Calculated properties

Mg8Au in I4/mmm by r2SCAN => unscreened intraband plasma energy 6.68 eV, lowest principal unscreened plasma frequency 6.32 eV, position of the lowest plasmon resonance 10.71 eV, localized surface plasmon resonance quality factor −ε_1/ε_2 at 633 nm 2.0, solar-weighted absorptance of an optically thick sample 15 %, daylight transmission at 10 nm thickness 20 %
Sn3PtLa in Cmmm by r2SCAN => imaginary part of the dielectric constant due to interband transitions at 3 eV 15, imaginary part of the dielectric constant due to interband transitions at 5 eV 8.3
C11H8AuCl2N in Cc by r2SCAN+rVV10 => ΔE_f -0.05 eV atom⁻¹
ZnPtPdTi in I-4m2 by r2SCAN => Ti 3d partial density of states at the Fermi level per eV per Ti atom 0.42, Pd 4d partial density of states at the Fermi level per eV per Pd atom 0.13, Pt 5d partial density of states at the Fermi level per eV per Pt atom 0.080, Zn 3d partial density of states at the Fermi level per eV per Zn atom 0.003